1. ordered Rb0.5K0.5InBr2 (space group P2/m, no. 10): r2SCAN+rVV10 Rb 4p electron count per atom (filled states) 6.0, Rb 4p-band center vs. VBM (occupied states) -10.13 eV, K 3p electron count per atom (filled states) 6.0, K 3p-band center vs. VBM (occupied states) -13.01 eV, In 5s electron count per atom (filled states) 1.9, In 5s-band center vs. VBM (occupied states) -2.31 eV
2. SrLaMg2Ru (space group P4/mmm, no. 123): r2SCAN meta-GGA La 5d electron count per atom (filled states) 2.8, mean energy of the filled lanthanum 5d states measured from the Fermi level -1.83 eV, La 4f electron count per atom (filled states) 0.3, mean energy of the filled lanthanum 4f states measured from the Fermi level -1.44 eV, Ru 4d electron count per atom (filled states) 7.8, mean energy of the filled ruthenium 4d states measured from the Fermi level -2.08 eV
3. K2BaSnSb2 (space group Pmc21, no. 26): r2SCAN+rVV10 Sn 5p electron count per atom (filled states) 2.7, Sb 5s electron count per atom (filled states) 1.7, Sb 5s-band center vs. VBM (occupied states) -8.68 eV, Sb 5p electron count per atom (filled states) 4.3, Sb 5p-band center vs. VBM (occupied states) -1.72 eV
4. LiTl2EuCl6 (space group P21/c, no. 14): r2SCAN+rVV10 Cl 3p electron count per atom (filled states) 5.4, Cl 3p-band center vs. VBM (occupied states) -1.66 eV
5. Ca5Bi6O8Br12 (space group Immm, no. 71): r2SCAN meta-GGA Br 4p electron count per atom (filled states) 5.7, Br 4p-band center vs. VBM (occupied states) -1.53 eV
6. CoRhTe4 (space group P21/c, no. 14): r2SCAN meta-GGA Te 5p electron count per atom (filled states) 4.1, mean energy of the filled tellurium 5p states measured from the Fermi level -4.05 eV
7. TaOBr2 (space group C2/m, no. 12): r2SCAN+rVV10 Ta 5d electron count per atom (filled states) 3.0, Ta 5d-band center vs. VBM (occupied states) -3.40 eV, O 2p electron count per atom (filled states) 4.8, O 2p-band center vs. VBM (occupied states) -4.19 eV, Br 4p electron count per atom (filled states) 5.2, Br 4p-band center vs. VBM (occupied states) -3.34 eV
8. HfNb2Ir (space group F-43m): r2SCAN meta-GGA Hf 5d electron count per atom (filled states) 3.0, mean energy of the filled hafnium 5d states measured from the Fermi level -2.30 eV, Nb 4d electron count per atom (filled states) 4.3, mean energy of the filled niobium 4d states measured from the Fermi level -1.91 eV, Ir 5d electron count per atom (filled states) 7.8, mean energy of the filled iridium 5d states measured from the Fermi level -3.45 eV